| Crystal | Symmetry | Case | Method | Remark | Work function [eV] |
|---|---|---|---|---|---|
| tetragonal CaCu2As2(100) surface | P4/nmm, #129 | 6.2 Å thick layer | WC | - | 4.2 |
| HfTiN | C2/m | (001) surface, 9.7 Å film | r2SCAN | - | 3.9 |
| trigonal BaMgAu2Zn2(10-10) surface | P-3m1, #164 | 3.9 Å thick layer | r2SCAN | doubtful | 4.0 |
| Y4Au3Zn | P4/mmm | (110) surface, 10.1 Å film | r²SCAN+SOC | - | 3.5 |
| NbW2Mo4 | I4mm | (110) surface, 11.1 Å film | r2SCAN | - | 4.5 |
| Ca2RuGa3 | P63/mmc | (10-10) surface, 9.5 Å film | MS-B86bl | - | 2.5 |
| monoclinic Y6CSe5(010) surface | C2/m, #12 | 5.9 Å thick layer | LDA | - | 3.0 |
| orthorhombic ordered Hf1.5Zr0.5Co(110) surface | Pmc2_1, #26 | 11.4 Å thick layer | PBEsol | - | 3.4 |